{"compound": "atomic H adsorbed on Al-terminated D023-ZrAl3(110)", "method": "rev-vdW-DF2", "shortest H-Al distance (adsorbate H, surface Al) [Å]": 1.80}